DFT results

At the r2SCAN+rVV10 level, the 121Sb Mössbauer spectrum of Ba2SnSbS5 (Cmc21) shows an antimony isomer shift referenced to InSb of -7.10 mm/s, a Sb quadrupole interaction eQV_zz of 7.62 mm/s, an electric field gradient Vzz at Sb of 17.4 ×10²¹ V/m² and a ηQ(Sb) of 0.98.
At the r2SCAN+rVV10 level, RaP3 (C2/m) shows an n-type DOS effective mass of 0.76 mₑ, an effective conduction band density of states (300 K) of 1.7e+19 cm^-3, an energy of the next conduction band above the lowest one of 0.63 eV, a hole effective mass mp* of 1.2 mₑ, a hole density-of-states effective mass of 2.1 mₑ and a hole effective density of states (Nv) at 300 K of 7.4e+19 cm^-3.